Ga-doped Ge with a doping level of 10^20.07 cm⁻³ and a growth temperature of 800 °C | r²SCAN (remark: an upper limit) | log10 of the number of compensating elementary charges per cm³ 12
TiC on 2.1 nm HfO2 and 0.7 nm SiO2, oxygen plane with 3 vacant, contact plane with 4 vacant, second plane with 4 N | DFT-PBEsol | interface separation work (W$_{sep}$) 10.5 J/m2
CaCu5-type YCu$_5$ | DFT-r2SCAN | formation enthalpy -0.19 eV/atom
CN/Si$_2$Ge$_1$/CN slab at +2% strain and a sheet electron density of 2.0×10¹³ cm⁻² | LDA (charged gate) | Stark shift of the band gap -89 meV